Calculated properties

| Crystal | Case | Theory | Remark | Solute segregation energy from its most stable site in bulk W to the most favourable segregation site (negative for exothermic segregation) [eV] |
|---|---|---|---|---|
| N at the Σ3 CSL twist boundary on the (110) plane of bcc W | 1.17 solute atoms per nm² | RPBE | the same calculation in r2SCAN missed its lab check | -1.56 |